{"compound": "amorphous InGaZnO4 of low density (5.24 g/cm³)", "system": "O atom (neighbours Ga at 1.85 Å (which has 4 O), In at 2.02 Å (5 O), In at 2.08 Å (5 O)), defect-free, quenched sample 6, 1 eV broadening, energy scale calibrated to ZnO's measured peak", "method": "r2SCAN with a full core hole", "remark": "such values missed their lab check; a learned potential made the glass", "onset of the O K-edge absorption (where the cross-section reaches 0.25 Mb) [eV]": 531.76, "centroid of the O K-edge absorption (over 528 to 548 eV) [eV]": 538.52, "peak energy of the O K-edge absorption (1st of 3 peaks) [eV]": 532.9, "peak energy of the O K-edge absorption (2nd of 3 peaks) [eV]": 535.8, "peak energy of the O K-edge absorption (3rd of 3 peaks) [eV]": 538.5}